crystal & symmetry & case & functional & result \\
\hline
RaMn2Bi2 & I4/mmm & neutral Ra vacancy, 25-atom cell & r2SCAN & average DOS within approximately ±0.4 eV of the Fermi level 0.401 states/eV per atom; net spin magnetisation per cell 0.000 μ_B; maximum spin magnetic moment on a single atom 4.091 μ_B \\
ScU3Co6Ge2 & P3m1 & - & PBEsol+SOC & average DOS within approximately ±0.4 eV of the Fermi level 1.349 states/eV per atom; maximum spin magnetic moment on a single atom 0.694 μ_B; highest atom-resolved orbital moment mL in absolute value 0.427 μ_B; mixing enthalpy with respect to P63/mmc U2Co3Ge and P63/mmc Sc2Co3Ge 17.48 meV atom⁻¹ \\